Simulation summary

Within DFT (LDA), a superlattice of alternating (100) layers of anatase TiO2 and GeO2 (3 and 1 cation planes in turn, stress-free, space group Pmma, the ideal anatase cell's axes) (remark: not checked against measurements) is found to have an a-axis length of 3.702 angstrom, a unit-cell dimension b of 3.740 angstrom, a c of 9.427 angstrom and a formula unit volume Vfu of 32.63 Å³.

ZnO, layered hexagonal, buckling suppressed by constraint, Y dopant on 8.33% and compensating V_cation on 4.17% of cation sites (fully relaxed, single Zn42Y4O48 SQS) was studied in DFT-PBEsol (remark: not checked against measurements), where its cell length a equals 3.449 angstrom and its lattice parameter c equals 4.501 angstrom.

Within DFT (LDA), B3-type ZnO:La with cation-site occupancies of 4.17% La and 2.08% compensating vacancies (fully relaxed, single Zn45La2O48 SQS) (remark: not checked against measurements) is found to have a cell length a of 4.509 angstrom.

h-BN-like bulk Al0.67Sc0.33N (layers kept flat) with 2.08% cation-site Si and 2.08% anion-site C substitution (fully relaxed, single Al31Sc16SiCN47 SQS) was studied in DFT-r2SCAN (remark: not checked against measurements), where its cell length a equals 3.427 angstrom and its lattice parameter c equals 4.309 angstrom.

sphalerite-structure AlN:(Sr,Ge) with 4.17 at.% Sr and 4.17 at.% Ge relative to all cations (fully relaxed, single Al44Sr2Ge2N48 SQS) was studied in DFT-PBEsol (remark: not checked against measurements), where its cell length a equals 4.425 angstrom.

sphalerite-structure Al0.75Sc0.25N:(Zn,Hf) with 2.08 at.% Zn and 2.08 at.% Hf relative to all cations (fully relaxed, single Al34Sc12HfZnN48 SQS) was studied in DFT-PBEsol (remark: not checked against measurements), where its cell length a equals 4.509 angstrom.

rock salt Al0.75Sc0.25N with Mg on 2.08% of the cation sites and Zr on 2.08% of the cation sites (stress-free, one quasi-random Al34Sc12ZrMgN48 cell) was studied in DFT-PBEsol (remark: not checked against measurements), where its cell length a equals 4.192 angstrom.

Within r2SCAN+rVV10, layered hexagonal GaN co-doped with 12.5 cat% Mg and 12.5 cat% Sn, held flat (fully relaxed, single Ga36Mg6Sn6N48 SQS) (remark: not checked against measurements) is found to have a cell length a of 3.380 angstrom and a lattice parameter c of 4.669 angstrom.

Within r2SCAN+rVV10, rock salt AlN with As on 8.33% of the anion sites (stress-free, Al48N44As4 cell) (remark: not checked against measurements) is found to have a cell length a of 4.211 angstrom.

a rocksalt (RS) Al0.75Sc0.25N supercell with substitutional doping of 8.33 Si per 100 cations and 8.33 C per 100 anions (fully relaxed, single Al32Sc12Si4C4N44 SQS) was studied in DFT-r2SCAN (remark: not checked against measurements), where its cell length a equals 4.193 angstrom.

Within DFT (LDA), rock salt GaN with Mg on 16.7% of the cation sites and Ge on 16.7% of the cation sites (stress-free, one quasi-random Ga32Mg8Ge8N48 cell) (remark: not checked against measurements) is found to have a cell length a of 4.192 angstrom.

Within DFT-r2SCAN, layered hexagonal (held flat) Zn0.67Mg0.33O with S on 8.33% of the anion sites (stress-free, one quasi-random Zn32Mg16O44S4 cell) (remark: not checked against measurements) is found to have a cell length a of 3.481 angstrom and a lattice parameter c of 4.512 angstrom.

Within r2SCAN+rVV10, Ho-substituted polar orthorhombic Hf0.5Zr0.5O2 with Ho on 18.8% of cation sites and 4.69% of the O sites vacant to compensate it (fully relaxed, single Hf13Zr13Ho6O61 SQS) (remark: not checked against measurements; the polar phase is strongly distorted; a more distorted form of the stress-free polar phase is lower) is found to have a cell length a of 5.234 angstrom, a cell length b of 5.126 angstrom and a lattice parameter c of 5.132 angstrom.

layered hexagonal Al0.75Sc0.25N co-doped with 2.08 cat% Ca and 2.08 cat% Si, held flat (fully relaxed, single Al34Sc12SiCaN48 SQS) was studied in r2SCAN+rVV10 (remark: not checked against measurements), where its cell length a equals 3.407 angstrom and its lattice parameter c equals 4.254 angstrom.

Within DFT-r2SCAN, polar orthorhombic (Pca21) HfO2 with Y on 3.12% of the cation sites and P on 3.12% of the cation sites (stress-free, one quasi-random Hf30YPO64 cell) (remark: not checked against measurements) is found to have a cell length a of 5.264 angstrom, a cell length b of 5.039 angstrom and a lattice parameter c of 5.081 angstrom.

an anatase cell of 16 TiO2 units with 2 In and 1 W occupying Ti positions (energetically preferred among sampled configurations, mechanically free, C2 structure, axes a ≤ b of the anatase parent cell) was studied in DFT-PBEsol (remark: not checked against measurements), where its a-axis length equals 3.804 angstrom, its unit-cell dimension b equals 3.804 angstrom, its c equals 9.806 angstrom, its formula unit volume Vfu equals 35.47 Å³ and its maximum lattice angle deviation from 90° equals 0.1 °.